Calculations on ScMgPt₂(331) surface (Fm3̄m) with r²SCAN yield a specific surface energy of 1.41 J m-2. Calculations on ytterbium dichloride(0001) surface (P3̄m1) with r²SCAN+rVV10 yield a specific surface energy of 0.10 J m-2. Calculations on Hf₂Zn₂GeSi(114) surface (I4mm) with r²SCAN yield a specific surface energy of 1.33 J m-2. With r²SCAN, we obtain for Tb₃Pd₃Ga₈(010) surface (Cmcm) a specific surface energy of 1.08 J m-2. Calculations on the (100) surface of CuFeS2 (I-42d) with r²SCAN yield a specific surface energy of 0.71 J m-2. With r²SCAN, we obtain for the (011) surface of Y12Nb3MoO27N (P1) a specific surface energy of 0.91 J m-2. Calculations on tetragonal cupric chromite(110) surface (I4₁/amd) with r²SCAN+U yield a specific surface energy of 1.51 J m-2. With r²SCAN, we obtain for Cs₂Ba₂Zn₃P₄(011̄1) surface (P3̄m1) (remark: perhaps lowered by a distortion) a specific surface energy of 0.36 J m-2. With r²SCAN, we obtain for orthorhombic calcium zirconium trioxide(010) surface a specific surface energy of 1.39 J m-2. Calculations on Li₂CaAl₂O₂N₂(100) surface (P4₂/m) with r²SCAN (remark: may be polar) yield a specific surface energy of 1.95 J m-2. With r²SCAN, we obtain for the (01-18) surface of Zr4V2W3Re3 (R-3m) a specific surface energy of 3.04 J m-2. Calculations on Ni₅AlSi(111) surface (P4/mmm) with r²SCAN yield a specific surface energy of 2.24 J m-2. With r²SCAN, we obtain for Ta₃NbNi₂(011) surface (Fmm2) (non-spin-polarized) a specific surface energy of 2.92 J m-2. With r²SCAN, we obtain for Mg₃Ta₄O₁₂F₂(112̄1) surface (P3) a specific surface energy of 1.19 J m-2. With r²SCAN, we obtain for tantalum(II) oxide(310) surface (Pm3̄m) a specific surface energy of 2.10 J m-2. With r²SCAN, we obtain for the (11-1) surface of Ti5Al7 (C2/m) a specific surface energy of 1.69 J m-2.